First-principles data

1. ScHBrI (P63mc): PET-MAD-S 1.6+D3(BJ) (machine-learned potential) volume 21 Å³/atom
2. Mg2Zn3O5 (R3m): rigid-ion Morse (force field) (remark: without LO-TO splitting) top optical phonon 710 cm-1
3. Pd3Si2 (R-3m, rhombohedral), -2.4% biaxial strain in the (0001) plane: DFT (r2SCAN) density of states within about 0.2 eV of the Fermi level 0.424 states/eV per atom, mean in-plane stress, positive in tension -6.604 GPa
4. PtCuCaSi2 (I-4m2, tetragonal): vdW-DF3-opt1 density of states within about 0.2 eV of the Fermi level 0.445 states/eV per atom
5. Zn2Cd4STe5 (P3m1, trigonal): PET-OMAD-S (machine-learned potential) volume 31 Å³/atom
6. AlTaF6 (Fm-3m, cubic): r2SCANh volume 24 Å³/atom
7. Al4P3As (P-4m2, tetragonal), -0.8% uniaxial strain along [100]: MN12-SX computed band gap 2.1 eV
8. InCaNaF6 (P3, trigonal): DFT-PBEsol bulk modulus 90 GPa
9. SnZnPdSc (F-43m, cubic): DFT (r2SCAN) density 7.844 g/cm³, mean distance to the nearest neighbour 2.846 Å, lattice constant a 6.574 Å, mean distance from the Zn site to its 8 nearest neighbours 2.846 Å
10. ZnMg5O6 (P-6m2, hexagonal): DFT-PBEsol (remark: without LO-TO splitting) top optical phonon 618 cm-1
11. GeAl2O4 (Ama2): r2SCAN+rVV10 volume 14 Å³/atom
12. PbSnCu4Te6 (Cm, monoclinic): DFT (r2SCAN) (remark: without LO-TO splitting) top optical phonon 178 cm-1
13. Sn2Al3RhZr3 (P-62m, hexagonal): DFT (r2SCAN) energy of formation -0.6 eV/atom
14. ZnCd3Te3S (Pmm2, orthorhombic), +2% uniaxial strain along [001], other dimensions held: DD-RSH-CAM+SOC computed band gap 1.3 eV
15. PdAl2 (Fm-3m): DFT-PBEsol volume 17 Å³/atom
16. TiY3N4 (Pm): hybrid DFT (HSE06) density of states within about 0.2 eV of the Fermi level 0.218 states/eV per atom, shear modulus (Hill average) 53.21 GPa, Young's modulus (Hill average) 141.7 GPa, Poisson's ratio (Hill average) 0.332, longitudinal speed of sound in a polycrystal 6.542 km/s, transverse speed of sound in a polycrystal 3.284 km/s
17. Sn2NiCaGe (I4mm, tetragonal): DFT (r2SCAN) density 6.249 g/cm³, mean distance to the nearest neighbour 2.582 Å, lattice constant a 4.556 Å, lattice constant c 10.47 Å, mean distance from the Ca site to its 17 nearest neighbours 3.467 Å
18. Mn5S2Te3 (R3m, rhombohedral), on the lattice of Zn5S2Te3: HSEsol largest spin moment on one atom 4.575 μB
19. Fe3N2 (I4/mmm, tetragonal), -0.75% uniaxial strain along [100]: BEEF-vdW (remark: not the ground state) volume 10 Å³/atom
20. SnTiS4 (I-4, tetragonal): DFT-PBEsol volume 25 Å³/atom
21. Hf2Mg2AsP3 (Pm, monoclinic), at 1.5 GPa: r2SCAN+D3(BJ) volume 19 Å³/atom
22. Sr2Zn4InGaGe2 (Amm2): PBEsol+D3(BJ) computed band gap 0.0 eV
23. NiMoSi2 (P4/nmm, tetragonal): PET-OMat-S (machine-learned potential) shear modulus (Hill average) 90.60 GPa, Young's modulus (Hill average) 233.4 GPa, elastic constant C11 270.1 GPa, elastic constant C12 173.8 GPa, elastic constant C13 130.8 GPa, elastic constant C33 251.0 GPa
24. Sc3TlIn2Te6 (C2/m): DFT-PBEsol volume 29 Å³/atom